{"compound": "SnS-type SnSiSSe monolayer with Si and Se on top and Sn and S on the bottom", "system": "diagonal-polar structure, own optimized cell", "method": "r2SCAN", "remark": "not checked against measurements; the gap closes away from the polar form, so it's sensitive to the k-mesh", "relative energy (polar phase set to zero) [meV per 4-atom cell]": 128.88}
{"compound": "Janus monolayer SnGeS2 of SnS type with Ge–S in the top sublayer and Sn–S in the bottom sublayer", "system": "polar shift rotated to zigzag, polar-phase lattice parameters", "method": "r2SCAN", "remark": "not checked against measurements", "relative energy (polar phase set to zero) [meV per 4-atom cell]": 613.82}